Q: What does r²SCAN give for ordered Ba₀.₅Sr₀.₅CuSeF [P4mm]?
A: The CBM effective mass is 0.33 m0.

Q: What does r²SCAN give for ThGa₂ [P6/mmm]?
A: The Th 6d PDOS per atom integrated over occupied states is 2.8, the thorium 6d band centre (filled states only, Fermi level at zero) is -2.37 eV, the Th 5f PDOS per atom integrated over occupied states is 0.4, the thorium 5f band centre (filled states only, Fermi level at zero) is -1.84 eV, the Ga 4s PDOS per atom integrated over occupied states is 0.9 and the gallium 4s band centre (filled states only, Fermi level at zero) is -7.49 eV.

Task: estimate the r²SCAN result for LiRhSnO₄ [Imma].
Answer: average Bader volume of Li 3.5 Å³, average Bader volume of Rh 12.0 Å³, average Bader volume of Sn 10.1 Å³ and average Bader volume of O 14.1 Å³

Q: What does r²SCAN give for Ir₂Cu₃ [R3̄m]?
A: The unscreened free-electron (Drude) plasma energy is 6.57 eV, the minimum unscreened ħω_p over polarizations is 6.10 eV, the lowest plasmon energy is 20.84 eV, the LSPR quality factor −ε′/ε″ (λ = 633 nm) is 0.73, the αs (opaque sample) is 25 % and the visible light transmittance of a 10 nm film is 17 %.

Task: estimate the r2SCAN+rVV10 result for Hg2SnS [P21/m].
Answer: optical dielectric constant (real part, 633 nm) 6.4 and imaginary part of the dielectric function at 633 nm 24

Q: What does r²SCAN give for CuCoZrS₄ [Imma]?
A: The mean Bader charge on copper atoms is 0.62 e, the mean Bader charge on cobalt atoms is 0.85 e, the mean Bader charge on zirconium atoms is 2.18 e and the mean Bader charge on sulfur atoms is -0.91 e.

Q: What does r²SCAN give for Sr₂Zn₄Ga₃Si [P4̄m2]?
A: The Sr-4d N(EF) per eV per Sr atom is 0.38, the Zn-3d N(EF) per eV per Zn atom is 0.016, the Ga-4s N(EF) per eV per Ga atom is 0.066, the Ga-4p N(EF) per eV per Ga atom is 0.51 and the Si-3p N(EF) per eV per Si atom is 0.49.

Task: estimate the r²SCAN result for double perovskite Sr₂EuSbO₆.
Answer: bulk elastic modulus 138 GPa